In7As6Sb (space group P1), neutral As vacancy (site 3 of 6), 28-atom cell, from the pure elements / r²SCAN+D3(BJ)-ATM (remark: doubtful: it includes the strain energy of another functional's geometry) / ΔE_f: 2.79 eV
TaMo3S7Se (space group P3m1), neutral Se-on-S antisite (site 3 of 7), 48-atom cell / rVV10 / density of states within about 0.4 eV of the Fermi energy: 0.202 states/eV per atom
In1 Sb1 Se5 Sn2 (space group Cmc21), atomically thin sheet, 1 layer thick / rVV10 / cleavage energy: 0.88 J/m²
Bi1 Cu3 Se4 (space group Pmn21), point defect Cd_Cu (site 1 of 2), site fraction 1/12 / r2SCAN / lattice parameter a: 8.079 Å / b lattice parameter: 6.975 Å / lattice parameter c: 6.789 Å / ⟨d_NN⟩ (dopant site, 4-fold coordination): 2.641 Å / relative change in volume per atom: 2.481 %
Ca1 Ir1 Ni1 (space group C2/m), point defect Ir_Ni^{×}, supercell of 36 atoms / HSE06 / density of states within about 0.4 eV of the Fermi energy: 0.437 states/eV per atom
Mg4LaZn8 (space group C2/m) / PBEsol / density of states within about 0.4 eV of the Fermi energy: 0.298 states/eV per atom
F6 Pd1 Sr1 (space group R-3), point defect O_F, site fraction 1/24 / HSE06 / calculated occupied-unoccupied gap: 3.389 eV / M_tot per cell: 1 μ_B / largest atomic spin magnetic moment: 0.822 μ_B
sodalite-type Ca4Al6O13, point defect Fe_Al, site fraction 1/12 / PBEsol+SOC / M_tot per cell: 4.999 μ_B / largest atomic spin magnetic moment: 3.885 μ_B / highest atom-resolved orbital moment m_L in absolute value: 0.014 μ_B